adlayer of tmeda on Al/Co-terminated CoAl(110), 1.6 nm² cell, tmeda: tetramethylethylenediamine by RPBE//rev-vdW-DF2 (remark: not checked against measurements) → average binding energy per adsorbate at 0.6 per nm², with negative meaning bound 0.17 eV, average binding energy per adsorbate at 1.3 per nm², with negative meaning bound 0.37 eV, average binding energy per adsorbate at 1.9 per nm², with negative meaning bound 0.45 eV
gas-phase dissociative electron attachment e⁻ + SnEt3Cl → SnEt3⁻ + Cl by B2GP-PLYP-D3(BJ)//ωB97X-D3(BJ) (remark: not checked against measurements) → thermochemical threshold at 0 K 2.67 eV
baddeleyite-type hafnium(IV) oxide, Mo on the Hf site (MoHf), lowest formation energy configuration for each q by r2SCAN (remark: the supercell may bias an open shell's anisotropy; not checked against measurements) → dE_f/dε for biaxial strain in the (001) plane, tension positive, q = 0 34 meV/%, strain derivative of the defect formation energy under uniaxial tension along [100], charge state 0 6 meV/%
isolated neutral B–F diatomic system, CM-frame energies, classical scattering off the repulsive wall of the lowest electronic state found by scalar-relativistic r2SCAN (remark: not checked against measurements) → diffusion cross section at 100 eV 1.15 Å², diffusion cross section at 300 eV 0.618 Å², diffusion cross section at 1000 eV 0.218 Å², diffusion cross section at 3000 eV 0.0709 Å²
amorphous SiO2 surface bearing 4.1 OH groups per nm², MoCl5 adsorbed on a full inhibitor layer of phenylphosphonic acid (bound by PhPO3H2 + OH* → PC6H6O3* + H2O; 3.4 per nm²), less one molecule per cell,, at a gas pressure of 10 Pa, in a 1.45 nm² simulation cell by transition-state theory on rev-vdW-DF2//r2SCAN+rVV10 (remark: not checked against measurements; one patch of a glass that a learned potential made; the slab has a lower form; with estimated vibrations) → log₁₀ of the equilibrium fractional surface coverage of the undissociated molecule at 400 °C, reactions excluded -2.0
gas-phase dissociative electron attachment e⁻ + AlCl2(StBu) → AlCl2 + StBu⁻ by PBE0-D3(BJ)//ωB97X-D3(BJ) (remark: not checked against measurements) → thermochemical threshold at 0 K 1.80 eV
gas-phase reaction Ga(hfac) → Ga + hfac, hfac: hexafluoroacetylacetonato by r2SCAN-D4//PBE0-D3(BJ) (remark: not checked against measurements) → reaction enthalpy for bond cleavage at 298 K 445.4 kJ mol⁻¹
amorphous InGaZnO_x (In/Ga/Zn molar ratio 2/2/1), Ga atom (bonded to 4 O at 1.84 to 1.87 Å), quenched, defect-free, sample ID 4 by r2SCAN with semicore states (remark: such values missed their lab check; a learned potential made the glass) → ⁷¹Ga quadrupolar coupling constant C_Q -10.9 MHz
B in place of one W atom 1.5 Å below the W(100) surface, B relaxes off the site by BEEF-vdW on rescaled rev-vdW-DF2 geometries (remark: the same calculation in rev-vdW-DF2 missed its lab check on pure metals) → E_form(B_W) with respect to BH3(g) − 3/2 H2(g) and solid W -0.28 eV, energy of segregation from the corresponding site 4.6 Å deep to this site (negative if favorable) -2.46 eV
GaN(0001) with co-adsorbed H on surrounding sites, reaction InCH3(g) + NH2* → NH(InH(CH3))* (insertion in a surface bond) at a surface Ga atom, H coverage of 3/4 monolayer, adjacent Ga-H group, surface supercell of 1.05 nm² by r2SCAN+rVV10 (remark: not checked against measurements; the surface rearranged as it relaxed) → barrier height referenced to the adsorbed state 3.00 eV, ETS relative to separated reactants 0.24 eV, ΔE‡_rev 1.79 eV
reaction AlCpCl2* → AlCpCl* + Cl* on Al-terminated γ-TiAl(110) by r2SCAN+rVV10//rev-vdW-DF2 (remark: the same calculation in rev-vdW-DF2 missed its lab check; the slab's lower magnetic state isn't used; the top lies below the separated reactants or products) → transition-state energy relative to the adsorbed reactant 0.17 eV, ETS relative to the gas-phase reactant -1.85 eV
amorphous InGaO_x (In/Ga = 1/2), H atom (neighbours Ga at 1.53 Å (which has 3 O), Ga at 2.08 Å (5 O); nearest O at 2.26 and 2.42 Å) at interstitial H (charge -1; as H on metal; nearest metals Ga at 1.5 Å, Ga at 2.1 Å, In at 2.8 Å, Ga at 2.8 Å and In at 2.9 Å) by r2SCAN (remark: such values missed their lab check, which had only other elements; a learned potential made the glass; usually not the lowest form at this charge) → quadrupolar coupling C_Q(²H) 0.089 MHz, asymmetry parameter η of the electric field gradient tensor 0.15